First-principles data

vdW-DF3-opt2 gives Ti5Ru6Al [Immm, No. 71] a ΔEf of -0.78 eV per atom. mBEEF predicts that LaIrRhPt3 [Imma, No. 74] has a calculated band gap of 0.00 eV. PET-OMat-S (machine-learned potential) gives Ta2WRu4Co [C2/m, No. 12] a volume per atom of 14.8 Å³ per atom. DFT-PBEsol gives hcp Y [P63/mmc] a density of 4.707 g/cm^3, a mean NN distance of 3.484 Å, a cell parameter a of 3.598 Å, a lattice parameter c of 5.594 Å and an average distance from the Y site to its first coordination shell of 3.484 Å. Experimentally, it has a density of 4.48 g/cm³ and a = 3.648, c = 5.732 Å (α-Y, Mg type). vdW-DF gives LaCN2Cl [P21/m] (-2.4% biaxial strain in the (001) plane) a calculated Eg^dir of 3.667 eV. DFT (r2SCAN) predicts that TiNbSn2As2 [P4mm, No. 99] has a bulk elastic modulus of 111 GPa. DFT (r2SCAN) predicts that C3Si7 [Cm, No. 8] has a smallest first-neighbour distance of carbon of 1.876 Å and a maximum first-shell bond length around carbon of 2.001 Å. TM gives Cd5S4Se [I4/m] (+1% uniaxial strain along [001]) a calculated band gap of 0.37 eV.